* mercury-doped GaAs (F-43m) with a dopant concentration of 3.4×10²⁰ atoms/cm³ (1.56% of the gallium replaced), neutral dopants in a periodic supercell, undoped r2SCAN lattice parameters, without SOC: r²SCAN (remark: not checked against measurements) distance of the Fermi level below the top of the valence band when as many holes are added to the undoped host's rigid bands 0.143 eV, density of states at EF with the host bands unperturbed and EF shifted to give the same hole concentration 3.7e+21 per eV per cm³
* the reaction Ti(N(CH3)2)3(Cp)* → Ti(N(CH3)2)3* + (Cp)* on Si-terminated C54-TiSi2(111) precovered with 7.7 CH3 per nm², 1.82 nm² cell: optB88-vdW//rev-vdW-DF2 (remark: the same calculation in rev-vdW-DF2 missed its lab check on clean surfaces' barriers; the surface itself rearranges; only an estimate, as no saddle converged; it binds differently on the clean surface) change in apparent activation energy relative to the clean surface, both measured from the gas phase 1.43 eV
* decomposition of chemisorbed or physisorbed CH3CHCHC to surface-bound CH2CHCHC and H on Al/Ru-terminated RuAl(110): optB88-vdW//rev-vdW-DF2 (remark: not checked against measurements) reaction energy with each species adsorbed separately -0.01 eV
* Si-O hydrolysis step in acidic wet etching of low-k OSG (modeled by the Si(CH3)2(OH)-OH cluster) with aqueous H3O⁺, extra explicit waters: 3, etchant: 1 M, mechanism: associative: r2SCAN-D4/SMD//B3LYP-D4 (remark: this method missed its lab check; the change with temperature is unreliable; probably too high, as the hydronium must stay beside the bond) log10(k_Eyring/s⁻¹) per bond at 80 °C with 1 mol/L etchant 0.2, log10(k_Eyring/s⁻¹) per bond at 160 °C with 1 mol/L etchant 0.8
* Ga-N bond breaking by HCl(aq) in GaN modeled as a GaF2(H2O)-NHGa(OH)2(H2O) cluster, via initial addition of the incoming ligand to the metal, 1 M etchant as a preformed complex, 3 added explicit waters: r2SCAN-D4/SMD//B3LYP-D4 (remark: this method missed its lab check; the metal has fewer neighbors than in many solids, so may react far more easily than its film; the metal may hold too few waters; ωB97M-V's barriers on metals are below measured ones; forms with a further bridge, which can be much lower, were left out) Gibbs free energy barrier at 25 °C (largest rise from the reactants or any preceding minimum) 57.7 kJ/mol, log₁₀(k_TST/s⁻¹) per bond (25 °C, [preassociated etchant] = 1 M) 2.7
* (001) face of silicon (2×1 structure, rest of the surface covered with H), band of the rock of GeH3 bonded to Ge (2 modes per cell) at the reacting site after the step Ge2H6(g) → Ge2H5* + H* (at the two atoms of one dimer (bare Si and bare Si)), A_cell = 2.4 nm²: rev-vdW-DF2 (remark: not checked against measurements; the product may have lower forms) IR intensity per cell with the field normal to the surface 7.9 km/mol
* amorphous InGaZnO4 with 6.9 OH/nm², band of the bend of OH bonded to Ga and In (mixed with the bend of OH bonded to two Zn; the 3rd highest in wavenumber of 4 such; one mode per cell) at the reacting site before the step O-H* + MoO2Cl2 → O-MoO2Cl* + HCl, A_cell = 1.2 nm²: r2SCAN+rVV10 (remark: not checked against measurements; one small patch, and a learned potential made the glass) IR intensity per cell with the field normal to the surface 2.0 km/mol
* Cu at the coincidence interface of W(001) with TiN(001), substituting on the most compressed W site, one solute atom per 0.80 nm², matched at 8:9 surface cells, rotated by 45°, TiN strained by -0.2% and -0.2%: r²SCAN (remark: not checked against measurements; an idealized interface, with no sites tried inside the TiN) dopant or impurity segregation energy, bulk W substitutional site as zero (negative if trapped) -1.74 eV
* β-Ga2O3 [C2/m], Al on Ga's site next to Fe on Ga's site, charge +1, spin 2, on the Ga site with 6 O at a mean 2.00 Å and the Ga site with 6 O at a mean 2.00 Å, about C1 symmetry, nucleus: O with 2 Ga at 1.84 to 1.94 Å and 1 Fe at 1.97 Å, 1.97 Å from the atom with the most spin: HSE06 (remark: the ground state is unsure) a_iso(¹⁷O) -20.4 MHz, axial component of the ¹⁷O hyperfine tensor, (A∥ − A_iso)/2 -4.32 MHz, ¹⁷O quadrupole coupling constant 4.62 MHz, asymmetry of the EFG tensor 0.46, spin density integrated over the atom's Voronoi cell 0.181 electrons, s-orbital spin population in the atom's PAW sphere 0.010 electrons
* low quartz (SiO2), Zr-O pair (Zr(Si)–O(i)), μ_tot(q = -1) = 1 μB, μ_tot(q = -2) = 0 μB, q = -1 in a metastable atomic configuration: r2SCAN + one-dimensional multiphonon theory with HSE06 coupling (remark: the repulsion is overstated; depends on where the coupling is taken; such values missed their lab check badly, and real capture can be far faster) direct MPE electron capture cross section at 300 K (initial charge -1) 1.4e-21 cm²
* (001)-oriented polar orthorhombic Hf0.5Zr0.5O2 (space group Pca2_1) between short-circuited nitrogen-terminated VN(111) electrodes, cation-ordered monodomain film of 8 cation layers, rocksalt VN electrodes strained to the film lattice, sharp interfaces, P relative to cubic fluorite: LDA on r2SCAN+rVV10 geometries (remark: not checked against measurements; an electrode reconstructed; sensitive to spin) normal component of the electric field within the film (negative if directed against the polarisation) 8.1 MV/cm
* amorphous oxide with a metal composition of In:Ga:Zn = 1:3:2, O atom (neighbours Ga at 1.82 Å (which has 4 O), Ga at 1.88 Å (4 O), In at 2.11 Å (5 O)), quenched structure 6, no defects: r²SCAN (remark: not checked against measurements; a learned potential made the glass) initial-state chemical shift of the O 1s binding energy from its mean in the defect-free film 0.07 eV
* gas-phase abstraction Pt(MeCp)(CH3)3 + F → Pt(cyclo[C(CH2)CHCHCHCH])(CH3)3 + HF: ωB97X-D3(BJ) reaction entropy ΔSr (298 K, 1 bar) 16.8 J/(mol K), zero-point energy correction to the reaction enthalpy -11.1 kJ/mol
* vacant O site near the interface of SiO2 on both polar faces of Al0.25Ga0.75N, interface 1, a-SiO2 on the metal face of Al0.25Ga0.75N(0001), 1.4 Å into the SiO2, Ga/Si coordination 1/2: HSE06 (remark: one site in one model; includes a wider rearrangement of the stack; not converged with the cell's size; this method missed its lab check) effective correlation energy U for defect charge q = -1 -0.82 eV
* GaN(10-10), with one NH2 on each top Ga and one H on each top N, C atom (in C2H6Ga; bonded to 3 H and Ga; one of 2 alike) of the adsorbed product of the step N-H* + GaMe3 → N-GaMe2* + CH4, coverage 1.01 per nm²: PBEsol ΔSCF on r2SCAN+rVV10 geometries (remark: not checked against measurements; the product may have lower forms) shift in carbon 1s binding energy from that of carbon bonded to 3 H and Ga in trimethylgallium vapour -1.67 eV
* amorphous Ga-Zn-O with Ga:Zn = 1:2, Ga atom (bonded to 4 O; 3.26 Å from the defect) at interstitial H (charge -1; as H on metal; nearest metals Zn at 1.6 Å, Zn at 1.7 Å, Zn at 2.9 Å, Zn at 3.1 Å and Ga at 3.2 Å): HSE06 on r2SCAN geometries (remark: such values missed their lab check; a learned potential made the glass; usually not the lowest form at this charge) C_Q (e²qQ/h) of ⁷¹Ga -18.5 MHz